Mo8WTa3 (P1, #1) | DFT (r2SCAN) | distance between nearest molybdenum atoms 2.72 Å | minimum tungsten–molybdenum bond distance d_min 2.72 Å | minimum tantalum–molybdenum bond distance d_min 2.73 Å
Mg2NiCl6 (C2/m) | r²SCAN+U+rVV10 | minimum nickel–chlorine bond distance d_min 2.41 Å | minimum magnesium–chlorine bond distance d_min 2.48 Å
Hf2PdAu6 (C2/m) | DFT (r2SCAN) | distance between nearest gold atoms 2.80 Å | minimum hafnium–palladium bond distance d_min 2.81 Å | minimum hafnium–gold bond distance d_min 2.84 Å | minimum palladium–gold bond distance d_min 2.84 Å
C30H40FeN2S6 (P-1, #2) | r²SCAN+rVV10 | minimum hydrogen–carbon bond distance d_min 1.09 Å | minimum nitrogen–carbon bond distance d_min 1.36 Å | distance between nearest carbon atoms 1.40 Å | minimum carbon–sulfur bond distance d_min 1.66 Å | minimum iron–carbon bond distance d_min 2.05 Å
Al2Zn12Mg5 (C2/m, #12) | DFT (r2SCAN) | distance between nearest zinc atoms 2.52 Å | minimum zinc–aluminum bond distance d_min 2.62 Å | minimum magnesium–zinc bond distance d_min 2.78 Å
CuTc3Ce2 (C2/m, #12) | DFT (r2SCAN) | distance between nearest technetium atoms 2.55 Å | minimum technetium–copper bond distance d_min 2.72 Å | minimum cerium–technetium bond distance d_min 2.94 Å
BiAgFr2Br6 (Fm-3m, #225) | r²SCAN+rVV10 | minimum silver–bromine bond distance d_min 2.79 Å | minimum bismuth–bromine bond distance d_min 2.85 Å | minimum francium–bromine bond distance d_min 3.98 Å
IrRuP (F-43m, #216) | DFT (r2SCAN) | minimum iridium–phosphorus bond distance d_min 2.39 Å | minimum ruthenium–phosphorus bond distance d_min 2.39 Å
AgLaSi (P63mc, #186) | DFT (r2SCAN) | minimum silver–silicon bond distance d_min 2.58 Å | minimum lanthanum–silicon bond distance d_min 3.27 Å
Al6Ni (Cmcm, #63) | DFT (r2SCAN) | minimum nickel–aluminum bond distance d_min 2.43 Å
Bi4Pd2Ba3 (C2/m, #12) | r²SCAN+rVV10 | minimum palladium–bismuth bond distance d_min 2.79 Å | minimum barium–palladium bond distance d_min 3.15 Å | minimum barium–bismuth bond distance d_min 3.57 Å
C14H16NiO2P2Se4 (P-1, #2) | r²SCAN+rVV10 | minimum hydrogen–carbon bond distance d_min 1.08 Å | distance between nearest carbon atoms 1.38 Å | minimum carbon–oxygen bond distance d_min 1.45 Å | minimum phosphorus–oxygen bond distance d_min 1.59 Å | minimum phosphorus–selenium bond distance d_min 2.16 Å | minimum nickel–selenium bond distance d_min 2.34 Å